Crystal & Space group & Method & Density of states at the Fermi level with spin-orbit coupling [per eV per atom] \\
\hline
Sn$_{12}$PtPd$_{6}$ & No. 148 & r2SCAN & 0.37 \\
Mg2Ag5Au5 & C2/m & r2SCAN & 0.26 \\